First-principles data

IrCo2Ni8 in C2/m, -1% uniaxial strain along [010]; PET-OMat-S (machine-learned potential); cell volume per atom: 11.2 Å³/atom
monoclinic HfNi2PdSi4 in Pm, uniaxially strained by +2.4% along [001]; DFT (PBEsol); cell parameter a: 5.208 angstrom; cell length b: 3.665 angstrom; c lattice constant: 5.840 angstrom; theoretical density: 7.875 g/cm^3; ⟨d_NN⟩: 2.354 angstrom; minimum distance from Pd to its nearest neighbors: 2.459 angstrom
tetragonal AuCs2H5 in I4mm, biaxial ε_∥ = -3%, (001) plane; DFT (PBEsol); hole eff. mass (directional harmonic avg.): 1.153 mₑ; ΔE vs. the undeformed cell: 2.490 meV atom⁻¹; ⟨σ_∥⟩ (tension positive): -0.537 GPa
orthorhombic BPd3Sr in Imma, lattice parameters set to SrNi3B values; DFT-LDA; density of states within about 0.2 eV of the Fermi energy: 0.277 states/eV per atom
monoclinic Fe7Ni3 in C2/m, uniaxially strained by -1% along [001]; DFT (PBEsol); cell volume per atom: 10.7 Å³/atom
tetragonal CCo2MgRh in P4/mmm; DFT (PBEsol); frequency of the lowest Γ-point optical mode (negative values denote imaginary frequencies): 116.4 cm-1
K2NiF4-type Ca2O4Si, at p = 8 GPa; rMS-RPBEl; hole eff. mass (directional harmonic avg.): 1.066 mₑ
monoclinic In2MnS2Se2 in C2, up-up-down spin configuration; HSE03; magnetic moment per atom: 0.24 Bohr magnetons per atom
tetragonal AgAlS4Si in I-4; DD-RSH-CAM; computed energy gap: 4.65 eV
hexagonal CV in P63/mmc, initial structure: NiAs type; RPA@r2SCAN (remark: doubtful: it includes the strain energy of another functional's geometry); formation energy from the elements: -0.25 eV/atom [measured: CV (Fm-3m): formation enthalpy -100.83 kJ/mol (298 K)]
rhombohedral O12Sc6W in R-3, uniaxially strained by +1% along [1-100]; HSE06 hybrid DFT; computed energy gap: 4.72 eV
Sr4N2FCl in R-3m; PET-MAD-S 1.6 (machine-learned potential) (remark: without LO-TO splitting); ω_max(Γ): 466 cm-1
double perovskite Ba2INaO6; DFT (PBEsol); B_0: 87 GPa
tetragonal CuTa2W2 in I4/mmm; DFT (PBEsol); density of states within about 0.2 eV of the Fermi energy: 0.619 states/eV per atom; Voigt–Reuss–Hill shear modulus: 86.41 GPa; Hill-averaged Young's modulus: 232.0 GPa; c11: 349.4 GPa; c12: 212.7 GPa; c13: 196.1 GPa
rhombohedral Ca2N in R-3m; HSE06+D3(BJ); computed energy gap: 0.00 eV
MgZn3Se4 in P-43m; WC; hole eff. mass (directional harmonic avg.): 0.272 mₑ
Ta2W3N5 in Amm2; r2SCAN meta-GGA; longest W bond length in the first coordination shell: 2.221 angstrom
tetragonal Bi2In9Sn in P4/mmm, biaxial ε_∥ = +1%, (001) plane; DFT (PBEsol); cell volume per atom: 26.9 Å³/atom
hexagonal ScZn4Zr in P63mc, lattice parameters set to ScAgZn4 values; r2SCAN meta-GGA; ⟨d_NN⟩: 2.656 angstrom; mean bond length between the Zr site and its 16 nearest neighbours: 3.028 angstrom
Hf3Nb3Ru4Ir2 in P4/mmm; DFT-LDA (remark: doubtful: it includes the strain energy of another functional's geometry); formation energy from the elements: -0.48 eV/atom
ZrW3Si2 in Fmm2, on the lattice of ZrTa3Si2; AM05; density of states within about 0.2 eV of the Fermi energy: 0.834 states/eV per atom
tetragonal Al2Fe5Ga in P4/mmm; PET-OMat-S (machine-learned potential); Voigt–Reuss–Hill shear modulus: 59.73 GPa; Hill-averaged Young's modulus: 146.3 GPa; maximum phonon frequency at Γ (simulation cell): 381.0 cm-1; energy difference ΔE with respect to the I4/mmm ordered configuration: 1.463 meV atom⁻¹; Poisson's ratio from the Hill-averaged bulk and shear moduli: 0.225
monoclinic ordered BBr1.5I1.5 in Pm, at p = 4 GPa; DD-RSH-CAM; computed minimum direct energy gap: 4.328 eV
CoZn in Pmmn, on the lattice of PdZn; r2SCAN meta-GGA; density of states within about 0.2 eV of the Fermi energy: 0.794 states/eV per atom; average electron speed at the Fermi level: 3.293 10⁵ m/s; spin polarisation near the Fermi level: -62.68 %; Voigt–Reuss–Hill shear modulus: 25.11 GPa; Hill-averaged Young's modulus: 64.71 GPa; largest on-site spin moment: 1.759 μB